Calculated properties

* bare W(110), reaction AlMe2(OiPr) → AlMe(OiPr)* + Me* (AlMe2(OiPr) = isopropoxodimethylaluminium) at a full inhibitor layer of butanethiol (bound by BuSH → C4H9S* + ½ H2; 6.1 per nm²), less one molecule per cell,, 1.48 nm² cell: r2SCAN+rVV10 (remark: not checked against measurements; from a constrained structure, not a true saddle; the inhibitors move aside, over an unknown barrier; the reference layer relaxed to a lower form; the top may be a constrained point on the way into the layer) energy of the transition state with respect to the separated reactants 0.11 eV, shift of the transition-state energy by the inhibitor, inhibited less uninhibited surface, each at its best site 3.09 eV
* bare Cu(111) slab, reaction HfCp2Me2 → HfC11H13* + CH3* (HfCp2Me2 = bis(cyclopentadienyl)dimethylhafnium) at a full inhibitor layer of acetylacetone (enol) (bound by Hacac → C5H7O2* + ½ H2; 2.7 per nm²), less one molecule per cell,, A = 1.48 nm², P = 10 Pa: transition-state theory on optB88-vdW//r2SCAN+rVV10 (remark: not checked against measurements; a lower path may exist; from a constrained structure, not a true saddle; the inhibitors move aside, over an unknown barrier; with estimated vibrations) Ea(from adsorbed state, 250 °C) in the Arrhenius rate law 1.09 eV, log10[k(250 °C)/s⁻¹] for the adsorbed precursor state reacting 1.5, log10 of the reverse rate constant in s⁻¹ at 250 °C 7.7, log10 of the gross forward rate per site in s⁻¹ at 250 °C, not corrected for the reverse reaction -2.3
* amorphous HfO₂ with 6.7 OH per 100 Å² of surface, reaction C8H11O3Si* + H* → C8H12O3Si at a full inhibitor layer of trimethoxy(phenyl)silane (bound by SiPh(OMe)3 + H* → SiC8H11O2* + CH4O; 2.5 per nm²), simulation cell cross-section 1.19 nm²: transition-state theory on rev-vdW-DF2//r2SCAN+rVV10 (remark: r2SCAN+rVV10 missed its lab check on layers' densities and losses; an unconfirmed saddle; one patch of a glass that a learned potential made; with estimated vibrations) Arrhenius parameter Ea for the forward rate constant at 250 °C 1.07 eV, base-10 logarithm of the forward rate constant in s⁻¹ at 250 °C 2.7, log10 of the reverse rate constant in s⁻¹ at 250 °C 8.0
* SiOCH, modeled as methylated amorphous SiO₂ with 2.8 Si-CH₃ and 1.4 OH per nm², reaction O-H* + AlH3(NMe3) → O-AlH2(NMe3)* + H2 (AlH3(NMe3) = trihydrido(trimethylamine)aluminium) at a full inhibitor layer of (dimethylamino)trimethylsilane (bound by SiMe3(NMe2) + H* → SiC3H9* + C2H7N; 0.7 per nm²), A = 1.45 nm², P = 10 Pa: transition-state theory on rev-vdW-DF2//r2SCAN+rVV10 (remark: not checked against measurements; one patch of a glass that a learned potential made; the slab may have a lower form; with estimated vibrations) log10[k(250 °C)/s⁻¹] for the adsorbed precursor state reacting -1.1